Calculated properties

K2YBiS4 (P2/m), neutral Y interstitial, 32-atom cell, from the pure elements by DFT-r2SCAN → defect formation energy -0.7 eV
Bi2Sb2S3Te3, neutral bismuth vacancy in a sheet, 20-atom cell, from the pure elements by PET-OMat-S (machine-learned potential) → defect formation energy 2.3 eV
RbAgPtF6 (P312), neutral O interstitial, 27-atom cell, from the pure elements by MACE-MPA-0+D3(BJ) (machine-learned potential) → defect formation energy 1.4 eV
AlGaNP (P3m1), neutral phosphorus on the nitrogen site, 36-atom cell, from the pure elements by DFT-PBEsol → defect formation energy 0.1 eV
Ga2In3P4As (Cm), neutral interstitial copper, 30-atom cell, from the pure elements by PET-MAD-S 1.6+D3(BJ) (machine-learned potential) → defect formation energy 1.2 eV
FeRu2Nb (P4/mmm), neutral niobium vacancy, 32-atom cell, from the pure elements by DFT-r2SCAN → defect formation energy 3.1 eV
CoCrV4 (P4/mmm), neutral cobalt on the chromium site, 24-atom cell, from the pure elements by r2SCAN+rVV10 → defect formation energy -0.2 eV
SnCoAc2O6 (C2/m), neutral cobalt on the actinium site, 30-atom cell, from the pure elements by DFT-r2SCAN (remark: not the ground state; doubtful) → defect formation energy 7.9 eV
CuRu4Ta3 (Pmmm), neutral copper on the tantalum site (8-fold site), 32-atom cell, from the pure elements by DFT-HSE06 (remark: doubtful: it includes the strain energy of another functional's geometry) → defect formation energy 1.5 eV
Al4Ba7Ge9 (Fmm2), neutral barium vacancy (13-fold site), 40-atom cell, from the pure elements by DFT-r2SCAN → defect formation energy 2.5 eV
matlockite-type BaFI (P4/nmm), neutral native fluorine interstitial, 24-atom cell, from the pure elements by DFT-r2SCAN → defect formation energy -1.2 eV
Zn2Hg3BeTe6 (Cm), neutral zinc vacancy (site 1 of 2), 36-atom cell, from the pure elements by r2SCAN-L (remark: doubtful: it includes the strain energy of another functional's geometry) → defect formation energy 1.9 eV